When zincite (zinc(II) oxide) (+0.75% uniaxial strain along [0001]) is calculated with GW (G₀W₀@PBE), the calculated Eg is 1.8 eV. Experiment gives unstrained ZnO (hexagonal, P63mc) a band gap of 3.3 eV. We ran DFT-r2SCAN on ordered Hf₀.₂₅Zr₀.₇₅N (P6̄m2) and found that its elastic stiffness coefficient c33 is 552.2 GPa, its elastic stiffness coefficient c44 is 122.0 GPa, its Poisson's ratio (Hill) is 0.247, its isotropic aggregate VP is 7.352 km s⁻¹, its polycrystalline transverse sound velocity is 4.264 km s⁻¹ and its Debye temperature from elastic wave velocities is 616.3 K.